First-principles data

[DFT-r2SCAN] GaEuGe (P63/mmc, no. 194): shortest Ga–Ge distance = 2.51 Å, shortest Eu–Ga distance = 3.08 Å, shortest Eu–Ge distance = 3.15 Å
[r²SCAN+rVV10] SnCaSb2 (I4/mcm, no. 140): shortest Sn–Sb distance = 2.88 Å, shortest Ca–Sb distance = 3.41 Å
[DFT-r2SCAN] AlZnAu2Ca (I-4m2, no. 119): shortest Au–Al distance = 2.59 Å, shortest Au–Zn distance = 2.59 Å, shortest Ca–Au distance = 3.23 Å
[r²SCAN+rVV10] ordered Cs0.6Na0.4Br (Immm, no. 71): shortest Na–Br distance = 2.84 Å, shortest Cs–Br distance = 3.65 Å
[r²SCAN+rVV10] MnScInTe3 (Pnma): shortest Mn–Te distance = 2.70 Å, shortest Sc–Te distance = 2.86 Å, shortest In–Te distance = 3.22 Å
[DFT-r2SCAN] Pt5Pd4Rh (P4/mmm, no. 123): shortest Rh–Pt distance = 2.73 Å, shortest Pd–Pd distance = 2.76 Å, shortest Pt–Pt distance = 2.76 Å
[DFT-r2SCAN] RbUNbO6 (Imma): shortest Nb–O distance = 1.95 Å, shortest U–O distance = 2.05 Å, shortest Rb–O distance = 3.18 Å
[r²SCAN+rVV10] InK3I4 (Cmmm, no. 65): shortest In–I distance = 3.49 Å, shortest K–I distance = 3.49 Å
[DFT-r2SCAN] CsInS2O8 (P-3, no. 147): shortest S–O distance = 1.45 Å, shortest In–O distance = 2.14 Å, shortest Cs–O distance = 3.13 Å
[r²SCAN+U+rVV10] TlAgFe2Br8 (C2/m): shortest Fe–Br distance = 2.34 Å, shortest Ag–Br distance = 2.76 Å, shortest Tl–Br distance = 3.31 Å
[DFT-r2SCAN] Cu5Si2 (Cmcm, no. 63): shortest Cu–Si distance = 2.32 Å
[r²SCAN+U] ZnMnO2 (Pna21): shortest Zn–O distance = 1.97 Å, shortest Mn–O distance = 2.05 Å
[DFT-r2SCAN] PtIr4Rh7 (P-1, no. 2): shortest Rh–Rh distance = 2.66 Å, shortest Rh–Ir distance = 2.67 Å, shortest Rh–Pt distance = 2.70 Å
[DFT-r2SCAN] Li4RhH6 (R-3c): shortest Rh–H distance = 1.71 Å, shortest Li–H distance = 2.03 Å
[r²SCAN+rVV10] C13H11N (P21): shortest H–N distance = 1.01 Å, shortest C–H distance = 1.08 Å, shortest C–C distance = 1.39 Å, shortest C–N distance = 1.39 Å
[DFT-r2SCAN] Zn5Mg (Cmmm, no. 65): shortest Zn–Zn distance = 2.66 Å, shortest Mg–Zn distance = 2.79 Å